Calculated properties

At the r2SCAN+rVV10//rev-vdW-DF2 level, the reaction Rh(Cp)* → Rh(cyclo[CCHCHCHCH])* + H* on Si-terminated MnP-type RhSi(011) (axes b < a < c) (remark: the same calculation in rev-vdW-DF2 missed its lab check; the barrier may be too low, as DFT didn't follow the whole path) shows an intrinsic activation energy of the surface step, from the adsorbed reactant of 1.82 eV.